FeRh5Ni2 (I4/mmm) was studied in DFT (PBEsol), where its electronic density of states near the Fermi level (within about 0.2 eV) equals 1.572 states/eV per atom, its degree of spin polarisation around EF equals 10.69 % and its maximum site-projected spin moment equals 2.709 μ_B.
Within rev-vdW-DF2, orthorhombic HgO ((010) biaxial strain, ε∥ = -2.4%, ε⊥ = 0) is found to have an energy relative to the unstrained structure of 9.788 meV per atom and a mean in-plane stress (negative in compression) of -3.929 GPa.